DFT results

Compound	Symmetry	System	Functional	Remark	Result	experimental value
delafossite CuLaO₂	R3̄m	-	PBE	-	calculated smallest direct gap 2.481 eV	-
cubic lithium sulphide	-	-	PBEsol	doubtful	incompressibility 42 GPa	bulk modulus = 52 GPa
CuSe2	Pnnm	-1.6% biaxial strain in the (001) plane	PBEsol	-	longest Se–X distance (X = first-shell neighbor) 2.525 angstrom; perpendicular strain ε⊥ along the (001) normal 1.902 %	-
Pd2 Si1 Te1 Y2	R3m	-	PET-OMat-S (machine-learned potential)	-	arithmetic mean of the Voigt and Reuss shear moduli 34.63 GPa; Young's modulus E in the Hill approximation 90.70 GPa; elastic modulus C11 130.3 GPa; elastic modulus C12 61.15 GPa; elastic modulus C13 52.76 GPa; elastic modulus C33 121.6 GPa	-
Cr1 Ru3 Si4	R3	-	PBE	doubtful: it includes the strain energy of another functional's geometry	enthalpy of formation -0.5 eV atom⁻¹	-
Al1 Ga2 O6 Sc1	P1	under biaxial strain of +0.5% in the (100) plane	r2SCAN	-	average volume per atom 11 A^3/atom	-
Co2 Hf1 Si2	I4/mmm	-	PBE	-	average volume per atom 13 A^3/atom	-
Cd2 Te3 Zn1	Imm2	under biaxial strain of -3% in the (010) plane	LDA	-	hole effective mass (harmonic mean over directions) 0.170 m_0; strain-induced change in total energy 14.20 meV atom⁻¹; half-trace of the in-plane stress tensor (compression negative) -2.418 GPa	-
Al2 N1 P1	R3m	-	PBEsol	-	incompressibility 99 GPa	-
ordered InGa₀.₅Al₀.₅O₃	R3	[11̄00] axis strained by -2.25%, remaining dimensions unchanged	PBEsol	-	effective mass of electrons 0.24 m_0	-
Ru3Co4Ni	Amm2	on the lattice of Fe3Co4Ni	PBEsol	-	⟨dNN⟩ 2.415 angstrom; mean bond length between the Ru site and its 12 nearest neighbours 2.480 angstrom	-
Na2 Pt1	P6₃/mmc	under biaxial strain of +0.5% in the (101̄0) plane	LDA	-	lowest zone-centre optic mode frequency (negative when imaginary) -52.06 cm^-1	-
Mo2 O8 Sc1 Tl1	P3̄m1	-1.2% uniaxial strain parallel to [0001]	LDA	doubtful	effective mass of electrons 1.28 m_0	-
W2S3Se	P-3m1	+1.2% biaxial strain in the (0001) plane	GFN1-xTB (tight binding)	without LO-TO splitting	ω_max(Γ) 440 cm^-1	-
Au1 Fe1 Ni2	Pmma	-	PET-OMat-S (machine-learned potential)	-	incompressibility 159 GPa	-
Co3 Ni1 Si4	R3	under biaxial strain of +3% in the (0001) plane	PBEsol	-	DOS within ~0.2 eV of EF 0.409 states/eV per atom	-